DFT results

With r²SCAN, we obtain for V5GaC2 (space group Immm) an interband imaginary permittivity ε″ at 3 eV of 15 and an interband imaginary permittivity ε″ at 5 eV of 11.